When a Ni dopant on a Fe site in tetragonal Co2FeSi (cobalt iron silicide) (space group P4/mmm, no. 123) (1-in-8 replacement) is calculated with PBEsol, the cell length a is 3.863 Å, the unit cell dimension c is 2.858 Å, the average distance from the dopant site to its 8 nearest neighbors is 2.442 Å and the lattice volume change on a per-atom basis is -0.390 %.
We ran r2SCAN on tetragonal ZrPd5As (zirconium palladium arsenide) (space group P4/mmm, no. 123) and found that its cell length a is 4.029 Å and its unit cell dimension c is 7.053 Å.